Calculated properties

| crystal | system | method | remark | result |
|---|---|---|---|---|
| non-crystalline InGaZnO4 formed by cooling at 270 kelvin per picosecond | In atom (bonded to 4 O at 2.04 to 2.08 Å), defect-free quenched configuration #5 | r2SCAN with semicore states | such values missed their lab check, which had only other elements; a learned potential made the glass | ¹¹⁵In NQCC (C_Q) -305 MHz |
| amorphous oxide with a metal composition of In:Ga:Zn = 3:1:1 | In atom (bonded to 6 O at 2.16 to 2.35 Å), defect-free quenched configuration #2 | LAK on r2SCAN geometries | such values missed their lab check, which had only other elements; a learned potential made the glass; the sign means little, as η is near 1 | ¹¹⁵In NQCC (C_Q) -173 MHz |
| amorphous In-Ga-Zn oxide (In:Ga:Zn = 4:2:3) | In atom (bonded to 5 O; 2.52 Å from the defect) at an O vacancy holding one H (charge +1; as H on metal; the missing O was bonded to 2 In and 2 Ga; nearest metals Ga at 1.8 Å, Ga at 2.1 Å, In at 2.5 Å, In at 2.5 Å and Zn at 3.2 Å) | HSE06 on r2SCAN geometries | such values missed their lab check, which had only other elements; a learned potential made the glass | ¹¹⁵In NQCC (C_Q) -105 MHz |
| amorphous In2O3 | In atom (bonded to 5 O; to 6 O without the defect; 2.26 Å from the defect) at an O vacancy (charge 0; the missing O was bonded to 3 In; nearest metals In at 1.5 Å, In at 2.0 Å, In at 2.3 Å, In at 3.4 Å and In at 3.6 Å) | LAK on r2SCAN geometries | such values missed their lab check, which had only other elements; a learned potential made the glass; it may ionize in a larger cell | ¹¹⁵In NQCC (C_Q) -176 MHz |
| amorphous oxide with a metal composition of In:Ga:Zn = 2:2:1 | In atom (bonded to 6 O at 2.07 to 2.57 Å), defect-free quenched configuration #1 | r²SCAN | such values missed their lab check, which had only other elements; a learned potential made the glass | ¹¹⁵In NQCC (C_Q) 209 MHz; EFG tensor asymmetry 0.48 |
| amorphous indium gallium oxide with an atomic In:Ga ratio of 1:2 | In atom (with a share of the trapped electrons; neighbours O at 2.11, 2.14 and 2.20 Å; nearest metal Ga at 2.69 Å; 3.51 Å from the defect) at interstitial H (charge -1; as a hydroxyl; nearest metals Ga at 2.5 Å, In at 2.6 Å, Ga at 2.6 Å, In at 2.8 Å and Ga at 2.9 Å) | HSE06 on r2SCAN geometries | such values missed their lab check, which had only other elements; a learned potential made the glass; metals trap two of the electrons, and in HSE06 such forms are almost never as stable as charge +1; includes a lasting rearrangement of the glass | ¹¹⁵In NQCC (C_Q) -353 MHz; EFG tensor asymmetry 0.40 |
| amorphous In-Ga-Zn oxide (In:Ga:Zn = 10:1:1) | In atom (bonded to 5 O at 2.00 to 2.27 Å), defect-free, quenched sample 2 | HSE06 on r2SCAN geometries | such values missed their lab check, which had only other elements; a learned potential made the glass; the sign means little, as η is near 1 | ¹¹⁵In NQCC (C_Q) -171 MHz |
| amorphous In-Ga-Zn oxide (In:Ga:Zn = 5:1:3) | In atom (bonded to 5 O and 1 H; to 5 O without the defect; 2.29 Å from the defect) at an O vacancy holding one H (charge +1; as H on metal; the missing O was bonded to 3 In and 1 Ga; nearest metals Ga at 1.8 Å, In at 2.2 Å, In at 2.3 Å, In at 2.3 Å and In at 3.4 Å) | HSE06 on r2SCAN geometries | such values missed their lab check, which had only other elements; a learned potential made the glass | ¹¹⁵In NQCC (C_Q) -310 MHz |